AlCl3* dissociation to AlCl2* + Cl* at the (100) surface of rhodium was studied in harmonic transition-state theory on rev-vdW-DF2 (remark: this method missed its lab check on barriers; it probably has a faster way to split), where its log10 of the forward rate constant in s⁻¹ at 200 °C equals 11.9, its log10 of the forward rate constant in s⁻¹ at 300 °C equals 12.1, its log10 of the forward rate constant in s⁻¹ at 400 °C equals 12.2, its 300 °C reverse rate constant per site at unit coverages, log10(k/s⁻¹) equals 7.8 and its log10 of the reaction probability per incident gas molecule at 300 °C equals 0.0.